Computed values

formula	system	theory	remark	result
amorphous SiO2 on amorphous InGaZnO4	O atom (bonded to 1 H at 0.97 Å and 2 In at 2.09 to 2.13 Å; bonded to the added H; 0.9 Å into the amorphous InGaZnO4 from the interface) at a Ga vacancy with added 2 H (charge +1; 2.1 Å into the amorphous InGaZnO4 from the interface) in a stack	r2SCAN ΔSCF on HSE06 geometries	atoms' shifts narrowly missed their lab check; one small model of the interface; includes a wider rearrangement of the stack; an unsure alignment; atoms move off their sites	O 1s binding energy shift relative to the average inside the defect-free amorphous InGaZnO<sub>4</sub> 1.43 eV
amorphous SiO<sub>2</sub> with a surface fluorine density of 4.1 nm⁻²	O atom (bonded to C and Hf, and to Si of the surface) of intact adsorbed Hf(MeCp)2Me(OMe), at a coverage of 0.69/nm²	r2SCAN ΔSCF on r2SCAN+rVV10 geometries	not checked against measurements; one small patch, and a learned potential made the glass; the surface is metastable, as it has a lower form; partly dissociated, with a bond stretched by over 18%	core-level O 1s binding-energy shift (relative to O bonded to C and Hf in gaseous Hf(MeCp)2Me(OMe)) 2.18 eV; initial-state part of the O 1s shift (relative to O bonded to C and Hf in gaseous Hf(MeCp)2Me(OMe)) 2.50 eV; final-state (screening) part of the O 1s shift (relative to O bonded to C and Hf in gaseous Hf(MeCp)2Me(OMe)) -0.32 eV
In-Ga-Zn oxide (amorphous, 5:1:6 metal atomic ratio)	O atom (of a hydroxyl; neighbours Zn at 2.06 Å (which has 4 O), Zn at 2.31 Å (5 O), In at 2.42 Å (6 O); H at 0.971 Å; 0.97 Å from the defect) at an O vacancy holding two H (charge +2; as one H on metal and a hydroxyl; the missing O was bonded to 4 Zn; nearest metals Zn at 1.9 Å, Zn at 1.9 Å, Zn at 2.0 Å, Zn at 2.0 Å and Ga at 3.6 Å)	HSE06 ΔSCF on r2SCAN geometries	a learned potential made the glass; without the cell's charged background, about 0.2 eV higher per unit of positive charge	O 1s BE shift vs. mean O BE of the defect-free film 1.48 eV
amorphous In-Ga-Zn oxide (In:Ga:Zn = 1:2:1)	O atom (neighbours Ga at 1.82 Å (which has 4 O), Zn at 1.95 Å (3 O), Ga at 2.07 Å (6 O); 2.59 Å from the defect) at interstitial H (charge -1; as H on metal; nearest metals Ga at 1.6 Å, Zn at 2.2 Å, Zn at 2.6 Å, Ga at 3.1 Å and Ga at 3.2 Å)	HSE06 ΔSCF on r2SCAN geometries	not checked against measurements; a learned potential made the glass; usually not the lowest form at this charge; includes a lasting rearrangement of the glass; without the cell's charged background, about 0.2 eV higher per unit of positive charge	O 1s BE shift vs. mean O BE of the defect-free film -0.50 eV
Si4O5N2 on Si(001)	O atom (bonded to 2 Si at 1.62 to 1.65 Å with an angle of 168°; 4.4 Å from the defect's centre; 0.5 Å into the amorphous Si4O5N2 from the interface) at an O vacancy with added H (charge 0; spin moment 1 μB; 0.3 Å into the amorphous Si4O5N2 from the interface) in a stack	PBEsol ΔSCF on HSE06 geometries	atoms' shifts narrowly missed their lab check; one small model of the interface; the mean of any spin-split line	change in the same atom's O 1s binding energy on introducing the defect -0.02 eV
cubic Y<sub>2</sub>O<sub>3</sub>	hafnium-silicon pair (Hf<sub>Y</sub>–Si<sub>Y</sub>), charge 0, on the Y site with 6 O at 2.25 to 2.33 Å, atom: O with 1 Hf at 2.05 Å and 2 Y at 2.17 to 2.19 Å, 2.1 Å from the defect	PBEsol ΔSCF on r2SCAN geometries	such values missed their lab check	O 1s core-level shift relative to the perfect crystal -0.35 eV
gaseous dimethyl ether (Me2O)	O atom (bonded to 2 C), isolated-molecule calculation	CCSD(T) with a fixed core hole on r2SCAN+rVV10 geometries	-	E<sub>B</sub>(O 1s) − E<sub>B</sub>(O 1s of O bonded to 2 H in gas-phase H<sub>2</sub>O) -1.25 eV
amorphous HfO2 on amorphous InGa3Zn2O8	O atom (bonded to 4 Hf at 2.05 to 2.80 Å; 3.6 Å from the defect's centre; 3.4 Å into the amorphous HfO2 from the interface) at an O vacancy with added 2 F (charge 0; 0.2 Å into the amorphous HfO2 from the interface) in a stack	PBEsol ΔSCF on HSE06 geometries	atoms' shifts narrowly missed their lab check; one small model of the interface; includes a wider rearrangement of the stack; a lower structure may be missing	O 1s binding energy shift relative to the average inside the defect-free amorphous HfO<sub>2</sub> -0.37 eV; initial-state contribution to the O 1s core-level shift relative to the mean line position inside defect-free amorphous HfO<sub>2</sub> -0.35 eV; ΔBE(O 1s), final-state component, w.r.t. avg. BE inside defect-free a-HfO<sub>2</sub> -0.02 eV
HfO<sub>2</sub> on SiO<sub>2</sub>/Si(001)	O atom (bonded to 4 Hf at 2.10 to 2.50 Å; 5.2 Å from the defect's centre; 3.1 Å into the amorphous HfO2 from the SiO2/HfO2 interface nearest the channel's upper face) at an O vacancy (charge 0; 4.5 Å into the amorphous HfO2 from the SiO2/HfO2 interface nearest the channel's upper face) in a stack	PBEsol ΔSCF on HSE06 geometries	atoms' shifts narrowly missed their lab check; one small model of the interface; a final state kept from drawing electrons into an empty level; includes this model's interface dipole	O 1s BE shift vs. the mean BE inside defect-free a-SiO<sub>2</sub> on the channel's top surface -1.62 eV; initial-state component of the O 1s BE shift with respect to the mean line in the undefected amorphous SiO<sub>2</sub> on the channel's upper face -0.22 eV; final-state effect on the O 1s core-level shift relative to the mean O 1s line of pristine amorphous SiO<sub>2</sub> on the channel's upper face -1.40 eV
In-Ga-Zn oxide (amorphous, 10:1:1 metal atomic ratio)	O atom (neighbours Zn at 1.88 Å (which has 3 O), In at 2.18 Å (5 O), In at 2.29 Å (6 O), In at 2.36 Å (6 O); 2.85 Å from the defect) at an O vacancy (charge +2; the missing O was bonded to 2 In and 1 Zn; nearest metals In at 2.4 Å, Zn at 2.5 Å, In at 2.6 Å, In at 3.3 Å and In at 3.6 Å)	LAK ΔSCF on r2SCAN geometries	not checked against measurements; a learned potential made the glass; the structure isn't a minimum in HSE06; includes a lasting rearrangement of the glass; without the cell's charged background, about 0.2 eV higher per unit of positive charge	O 1s BE shift vs. mean O BE of the defect-free film 0.30 eV
orthorhombic Hf0.5Zr0.5O2 between TiN(111) electrodes with 5.6 more O per nm²	O atom (bonded to 1 Ti at 1.92 Å and 2 Zr at 2.00 to 2.06 Å; 2.5 Å from the defect's centre; 1.9 Å into the orthorhombic Hf0.5Zr0.5O2 from the electrode's outer plane that the polarization points away from) at interstitial N (1.4 Å outside the electrode's outer plane that the polarization points away from) in a stack	LAK ΔSCF on r2SCAN geometries	atoms' shifts narrowly missed their lab check; one small model of the interface; the oxide has a head-to-head domain wall; includes a wider rearrangement of the stack; atoms move off their sites	change in the same atom's O 1s binding energy on introducing the defect -1.40 eV
In-Ga-Zn oxide (amorphous, 3:1:1 metal atomic ratio)	O atom (neighbours Ga at 2.04 Å (which has 5 O), In at 2.14 Å (5 O), Zn at 2.18 Å (4 O), In at 2.29 Å (6 O); 2.96 Å from the defect) at an O vacancy (charge +2; the missing O was bonded to 4 In; nearest metals In at 2.2 Å, In at 2.6 Å, In at 2.7 Å, In at 3.1 Å and In at 3.6 Å)	LAK ΔSCF on r2SCAN geometries	not checked against measurements; a learned potential made the glass; without the cell's charged background, about 0.2 eV higher per unit of positive charge	O 1s BE shift vs. mean O BE of the defect-free film 0.47 eV
Ga-Zn-O in the amorphous phase (Ga:Zn at. ratio 1:1)	O atom (neighbours Ga at 1.89 Å (which has 4 O), Ga at 1.89 Å (4 O), Zn at 2.09 Å (5 O), Zn at 2.16 Å (4 O)), sample 5, generated by quenching, no defect introduced	r2SCAN ΔSCF	not checked against measurements; a learned potential made the glass	O 1s BE shift vs. mean O BE of the defect-free film 0.45 eV
In-Ga-Zn oxide (amorphous, 4:1:1 metal atomic ratio)	O atom (neighbours In at 2.03 Å (which has 4 O), Zn at 2.05 Å (5 O), In at 2.09 Å (4 O); 2.8 Å from the defect) at an O vacancy holding one H (charge +1; as H on metal; the missing O was bonded to 4 In; nearest metals In at 2.1 Å, In at 2.3 Å, In at 2.5 Å, In at 2.6 Å and Ga at 3.3 Å)	r2SCAN ΔSCF	not checked against measurements; a learned potential made the glass; without the cell's charged background, about 0.2 eV higher per unit of positive charge	O 1s BE shift vs. mean O BE of the defect-free film 0.25 eV
OH-covered β-Ga<sub>2</sub>O<sub>3</sub>(010) (terminal hydroxyl density 5.8 nm⁻², bridging hydroxyl density 5.8 nm⁻²)	O atom (in CH3O3S; bonded to S; accepting an H bond from O; one of 2 alike) of the adsorbed product of the step OH* + MeSO3H → O3SMe* + H2O, at a coverage of 0.73/nm²	HSE06 ΔSCF on r2SCAN+rVV10 geometries	not checked against measurements; the product may have lower forms	O 1s binding energy shift relative to O bonded to S in gas-phase methanesulfonic acid -1.49 eV
In-Zn-O in the amorphous phase (In:Zn at. ratio 1:5)	O atom (of a hydroxyl; neighbours Zn at 1.99 Å (which has 5 O), Zn at 2.03 Å (4 O), Zn at 2.15 Å (5 O); H at 0.967 Å; 0.97 Å from the defect) at interstitial H (charge +1; as a hydroxyl; nearest metals Zn at 2.2 Å, Zn at 2.3 Å, Zn at 2.5 Å, Zn at 2.8 Å and Zn at 2.9 Å)	r2SCAN ΔSCF	a learned potential made the glass; without the cell's charged background, about 0.2 eV higher per unit of positive charge	O 1s BE shift vs. mean O BE of the defect-free film 1.65 eV
In-Ga-Zn oxide (amorphous, 2:1:1 metal atomic ratio)	O atom (of a hydroxyl; neighbours Ga at 2.12 Å (which has 5 O), In at 2.15 Å (5 O), In at 2.27 Å (6 O); H at 0.975 Å; 0.97 Å from the defect) at interstitial H (charge -1; as a hydroxyl; nearest metals In at 2.4 Å, Ga at 2.5 Å, In at 2.8 Å, In at 2.8 Å and In at 3.2 Å)	r2SCAN ΔSCF	a learned potential made the glass; it may ionize in a larger cell; metals trap two of the electrons, and in HSE06 such forms are almost never as stable as charge +1; includes a lasting rearrangement of the glass; without the cell's charged background, about 0.2 eV higher per unit of positive charge	O 1s BE shift vs. mean O BE of the defect-free film 1.49 eV
HfO<sub>2</sub>/SiO<sub>2</sub> on s-Si<sub>0.5</sub>Ge<sub>0.5</sub>(001) (pseudomorphic to Si)	O atom (bonded to 2 Si at 1.62 to 1.69 Å with an angle of 141°; 3.4 Å from the defect's centre; 1.0 Å into the amorphous SiO2 from the Si0.5Ge0.5/SiO2 interface at the channel's upper face) at a Si dangling bond (backed by two Si and one Ge) (charge -1; 0.2 Å into the Si0.5Ge0.5 from the Si0.5Ge0.5/SiO2 interface at the channel's upper face) in a stack	PBEsol ΔSCF on HSE06 geometries	atoms' shifts narrowly missed their lab check; one small model of the interface; the alloy is an ordered stand-in	O 1s BE shift vs. the mean BE inside defect-free a-SiO<sub>2</sub> on the channel's top surface -1.13 eV; initial-state component of the O 1s BE shift with respect to the mean line in the undefected amorphous SiO<sub>2</sub> on the channel's upper face -0.35 eV; final-state effect on the O 1s core-level shift relative to the mean O 1s line of pristine amorphous SiO<sub>2</sub> on the channel's upper face -0.78 eV
Ga-Zn-O in the amorphous phase (Ga:Zn at. ratio 1:2)	O atom (of a hydroxyl; neighbours Ga at 1.92 Å (which has 4 O), Zn at 2.03 Å (4 O), Zn at 2.25 Å (5 O); H at 0.982 Å; 0.98 Å from the defect) at an O vacancy holding two H (charge +2; as one H on metal and a hydroxyl; the missing O was bonded to 4 Zn; nearest metals Zn at 1.8 Å, Zn at 1.9 Å, Zn at 2.1 Å, Zn at 2.4 Å and Zn at 3.4 Å)	HSE06 ΔSCF on r2SCAN geometries	a learned potential made the glass; without the cell's charged background, about 0.2 eV higher per unit of positive charge	O 1s BE shift vs. mean O BE of the defect-free film 1.26 eV
amorphous In-Zn oxide (In:Zn = 1:1)	O atom (neighbours Zn at 1.99 Å (which has 4 O), Zn at 1.99 Å (4 O), In at 2.16 Å (5 O), In at 2.17 Å (6 O)), defect-free, quenched sample 6	LAK ΔSCF on r2SCAN geometries	not checked against measurements; a learned potential made the glass	O 1s BE shift vs. mean O BE of the defect-free film -0.14 eV
bare GaN(10-10)	O atom (bonded to H and C; donating an H bond to N) of intact adsorbed hexafluoroacetylacetone (enol), coverage 1.01 per nm²	r2SCAN ΔSCF on r2SCAN+rVV10 geometries	not checked against measurements; at best metastable, as a reacted form is lower	O 1s core-level shift (CLS) vs. O bonded to H and C in gas-phase Hhfac -3.91 eV; initial-state part of the O 1s shift (relative to O bonded to H and C in gaseous Hhfac) -2.28 eV; final-state (screening) part of the O 1s shift (relative to O bonded to H and C in gaseous Hhfac) -1.63 eV
In-Ga-O in the amorphous phase (In:Ga at. ratio 1:1)	O atom (of a hydroxyl; neighbours In at 2.18 Å (which has 5 O), In at 2.18 Å (6 O), In at 2.39 Å (6 O); H at 0.976 Å; 0.98 Å from the defect) at interstitial H (charge +1; as a hydroxyl; nearest metals In at 2.5 Å, In at 2.6 Å, In at 2.7 Å, Ga at 2.8 Å and Ga at 2.8 Å)	r2SCAN ΔSCF	a learned potential made the glass; includes a lasting rearrangement of the glass; without the cell's charged background, about 0.2 eV higher per unit of positive charge	O 1s BE shift vs. mean O BE of the defect-free film 1.68 eV
F-terminated m-HfO<sub>2</sub>(-111) (18.3 F nm⁻²)	O atom (bonded to C and Al, and to Hf of the surface) of intact adsorbed AlMe2(OiPr), at a coverage of 0.76/nm²	r2SCAN ΔSCF on r2SCAN+rVV10 geometries	not checked against measurements; the surface is metastable, as it has a lower form; a bond of the surface opens	O 1s BE shift (ref. O bound to C and Al in DMAI vapor) 2.45 eV; initial-state part of the O 1s shift (relative to O bonded to C and Al in gaseous AlMe2(OiPr)) 3.70 eV; final-state (screening) part of the O 1s shift (relative to O bonded to C and Al in gaseous AlMe2(OiPr)) -1.25 eV
In-Zn-O in the amorphous phase (In:Zn at. ratio 2:1)	O atom (neighbours In at 2.09 Å (which has 6 O), In at 2.19 Å (6 O), In at 2.25 Å (5 O); 2.56 Å from the defect) at interstitial H (charge -1; as H on metal; nearest metals In at 1.8 Å, In at 1.9 Å, Zn at 2.6 Å, In at 3.2 Å and Zn at 3.5 Å)	LAK ΔSCF on r2SCAN geometries	not checked against measurements; a learned potential made the glass; usually not the lowest form at this charge; without the cell's charged background, about 0.2 eV higher per unit of positive charge	O 1s BE shift vs. mean O BE of the defect-free film -1.04 eV